Calculated properties

formula	symmetry	method	computed lowest direct band-gap energy E_dir [eV]
ordered Li0.5Na0.5AgSe	P-3m1, no. 164	M05-2X	3.644